Computed values

When a Cl atom (bonded to Si of the surface; one of 3 alike) of reacted NbCl5 (split into Cl2Nb (on Si) and 3 × Cl (on Si)) on adsorbate-free Si(100) with buckled Si-Si dimers in a p(2×2) arrangement (coverage 0.85 per nm²) is calculated with r2SCAN on r2SCAN+rVV10 geometries (remark: other products may be lower), the Bader charge of Cl (ground state) is -0.75 e, the Bader charge of Cl (with the core hole, counting its charge) is -0.03 e, the adsorbate's gain of Bader electrons with the core hole (which overstates the charge transfer) is 0.18 and the range of the initial-state Cl 2p3/2 shifts over the like atoms (highest less lowest) is 0.32 eV.
When a Cl atom (bonded to W; one of 6 alike) of gaseous tungsten hexachloride (WCl6) (isolated molecule) is calculated with r2SCAN on r2SCAN+rVV10 geometries, the Bader charge of Cl (ground state) is -0.42 e and the Bader charge of Cl (with the core hole, counting its charge) is 0.11 e.
When a Cl atom (in Cl5Si2; bonded to Si; one of 2 alike) of reacted Si2Cl6 (split into Cl5Si2 (on Al and O) and Cl (on Al)) on clean α-Al$_2$O$_3$(0001) (coverage 0.73 per nm²) is calculated with r2SCAN on r2SCAN+rVV10 geometries (remark: other products may be lower), the Bader charge of Cl (ground state) is -0.73 e, the Bader charge of Cl (with the core hole, counting its charge) is 0.02 e and the adsorbate's gain of Bader electrons with the core hole (which overstates the charge transfer) is 0.16.
We ran r2SCAN on r2SCAN+rVV10 geometries on a Cl atom (bonded to Mo, and to 2 Mo of the surface) of intact adsorbed MoO2Cl2 on bare Mo(110) (coverage 0.89 per nm²) (remark: partly dissociated, with a bond stretched by over 18%; at best metastable, as a reacted form is lower) and found that its Bader charge of Cl (ground state) is -0.64 e, its Bader charge of Cl (with the core hole, counting its charge) is -0.07 e and its adsorbate's gain of Bader electrons with the core hole (which overstates the charge transfer) is 0.61.
We ran r2SCAN on r2SCAN+rVV10 geometries on a Cl atom (bonded to 3 Ru of the surface; one of 4 alike) of reacted SnCl4 (split into Sn (on Ru) and 4 × Cl (on Ru)) on adsorbate-free Ru(0001) (coverage 0.99 per nm²) (remark: other products may be lower) and found that its Bader charge of Cl (ground state) is -0.49 e, its Bader charge of Cl (with the core hole, counting its charge) is -0.03 e, its adsorbate's gain of Bader electrons with the core hole (which overstates the charge transfer) is 0.68 and its range of the initial-state Cl 2p3/2 shifts over the like atoms (highest less lowest) is 0.16 eV.
We ran r2SCAN on r2SCAN+rVV10 geometries on a Cl atom (in ClHHfO; bonded to Hf) of the adsorbed product of the step (O)2HfCl2* + H2O → (O)2HfCl(OH)* + HCl (earlier: HfCl4 binds at O-H and loses Cl as HCl, then the grafted group loses Cl as HCl to another O-H) on hydroxylated monoclinic HfO2(-111), with 2.3 terminal OH and 2.3 bridging OH per nm² (coverage 0.76 per nm²) (remark: the product may have lower forms) and found that its Bader charge of Cl (ground state) is -0.67 e, its Bader charge of Cl (with the core hole, counting its charge) is 0.10 e and its adsorbate's gain of Bader electrons with the core hole (which overstates the charge transfer) is 0.24.
When a Cl atom (bonded to Ti, and to Si of the surface; one of 2 alike) of intact adsorbed TiCl4 on clean CoSi$_2$(111) surface with Si–Co–Si trilayer termination (coverage 0.91 per nm²) is calculated with r2SCAN on r2SCAN+rVV10 geometries (remark: at best metastable, as a reacted form is lower), the Bader charge of Cl (ground state) is -0.68 e, the Bader charge of Cl (with the core hole, counting its charge) is -0.08 e and the adsorbate's gain of Bader electrons with the core hole (which overstates the charge transfer) is 0.52.
When a Cl atom (in ClH2Si; bonded to Si, and to Ta of the surface) of reacted SiH2Cl2 (split into ClH2Si (on Ta) and Cl (on Ta)) on distorted cubic TaN(100) without adsorbates (coverage 0.65 per nm²) is calculated with r2SCAN on r2SCAN+rVV10 geometries (remark: the thin slab distorts; the surface is metastable, as it has a lower form; other products may be lower), the Bader charge of Cl (ground state) is -0.73 e, the Bader charge of Cl (with the core hole, counting its charge) is -0.08 e and the adsorbate's gain of Bader electrons with the core hole (which overstates the charge transfer) is 0.50.
We ran r2SCAN on r2SCAN+rVV10 geometries on a Cl atom (in Cl3Hf; bonded to Hf; Cl-Hf 2.43 Å; one of 2 alike) of the adsorbed product of the step O-H* + HfCl4 → O-HfCl3* + HCl on GaAs(110), with one OH on each top Ga and one H on each top As (coverage 0.74 per nm²) (remark: the surface is metastable, as it has a lower form; the product may have lower forms) and found that its Bader charge of Cl (ground state) is -0.69 e, its Bader charge of Cl (with the core hole, counting its charge) is 0.05 e and its adsorbate's gain of Bader electrons with the core hole (which overstates the charge transfer) is 0.18.
When a Cl atom (in C3H7ClSi; bonded to Si; accepting an H bond from O) of the adsorbed product of the step O-H* + O-Si(nPr)Cl2* → (O)2Si(nPr)Cl* + HCl (earlier: Si(nPr)Cl3 binds at O-H and loses Cl as HCl) on amorphous SiO2 with 4.1 OH per nm² (coverage 0.69 per nm²) is calculated with r2SCAN on r2SCAN+rVV10 geometries (remark: one small patch, and a learned potential made the glass; the surface is metastable, as it has a lower form; the product may have lower forms), the Bader charge of Cl (ground state) is -0.76 e, the Bader charge of Cl (with the core hole, counting its charge) is 0.03 e and the adsorbate's gain of Bader electrons with the core hole (which overstates the charge transfer) is 0.13.
When a Cl atom (bonded to 2 Al and 2 Ru of the surface) of reacted PCl3 (split into P (on Al and Ru) and 3 × Cl (on Al and Ru)) on pristine RuAl (110) facet (coverage 1.00 per nm²) is calculated with r2SCAN on r2SCAN+rVV10 geometries (remark: other products may be lower), the Bader charge of Cl (ground state) is -0.72 e, the Bader charge of Cl (with the core hole, counting its charge) is -0.15 e and the adsorbate's gain of Bader electrons with the core hole (which overstates the charge transfer) is 0.48.
When a Cl atom (bonded to Ti, and to Al of the surface; one of 4 alike) of intact adsorbed TiCl4 on pristine AlN (10-10) facet (coverage 1.08 per nm²) is calculated with r2SCAN on r2SCAN+rVV10 geometries (remark: partly dissociated, with a bond stretched by over 18%), the Bader charge of Cl (ground state) is -0.76 e, the Bader charge of Cl (with the core hole, counting its charge) is -0.03 e, the adsorbate's gain of Bader electrons with the core hole (which overstates the charge transfer) is 0.24 and the range of the initial-state Cl 2p3/2 shifts over the like atoms (highest less lowest) is 0.20 eV.
We ran r2SCAN on r2SCAN+rVV10 geometries on a Cl atom (bonded to 3 Cu of the surface) of the adsorbed product of the step SiH2Cl2 → SiH2Cl* + Cl* on adsorbate-free Cu(111) (coverage 1.14 per nm²) (remark: the product may have lower forms) and found that its Bader charge of Cl (ground state) is -0.54 e, its Bader charge of Cl (with the core hole, counting its charge) is -0.03 e and its adsorbate's gain of Bader electrons with the core hole (which overstates the charge transfer) is 0.55.
We ran r2SCAN on r2SCAN+rVV10 geometries on a Cl atom (in Cl2HSi; bonded to Si; one of 2 alike) of reacted SiHCl3 (split into Cl2HSi (on Ni) and Cl (on Al and Ni)) on bare NiAl(110) (coverage 1.08 per nm²) (remark: other products may be lower) and found that its Bader charge of Cl (ground state) is -0.78 e, its Bader charge of Cl (with the core hole, counting its charge) is -0.09 e, its adsorbate's gain of Bader electrons with the core hole (which overstates the charge transfer) is 0.63 and its range of the initial-state Cl 2p3/2 shifts over the like atoms (highest less lowest) is 0.20 eV.
We ran r2SCAN on r2SCAN+rVV10 geometries on a Cl atom (bonded to 3 Co of the surface; one of 3 alike) of reacted Si2Cl6 (split into Cl3Si2 (on Co) and 3 × Cl (on Co)) on bare Co(0001) (coverage 1.19 per nm²) (remark: other products may be lower) and found that its Bader charge of Cl (ground state) is -0.53 e, its Bader charge of Cl (with the core hole, counting its charge) is -0.04 e, its adsorbate's gain of Bader electrons with the core hole (which overstates the charge transfer) is 0.68 and its range of the initial-state Cl 2p3/2 shifts over the like atoms (highest less lowest) is 0.27 eV.
We ran r2SCAN on r2SCAN+rVV10 geometries on a Cl atom (bonded to Cu of the surface) of the adsorbed product of the step HfCl4 → HfCl3* + Cl* on pristine Cu$_2$O (111) facet (coverage 0.81 per nm²) (remark: another termination may be more stable; the surface is metastable, as it has a lower form; the product may have lower forms; less sure, as electrons probably drifted into a level that the hole pulls down) and found that its Bader charge of Cl (with the core hole, counting its charge) is 0.07 e and its adsorbate's gain of Bader electrons with the core hole (which overstates the charge transfer) is 0.29.